Calculated properties

crystal; space group; case; method; electric quadrupole interaction constant eQV_zz/h of O-17 [MHz]; Voronoi spin population of the atom [electrons]
alpha-quartz SiO2; P3221; Mg on Si's site next to interstitial H, charge 0, spin 1/2, about C1 symmetry, nucleus: O with 2 Si at 1.61 Å, 2.62 Å from the atom with the most spin; r2SCAN on HSE06 geometries; -4.96; 0.018
alpha-Al₂O₃; -; C–H defect pair (C_O–Hᵢ), charge 0, spin 1/2, about C1 symmetry, nucleus: O with 4 Al at 1.86 to 1.99 Å, 2.81 Å from the atom with the most spin; r2SCAN on HSE06 geometries; 2.26; 0.036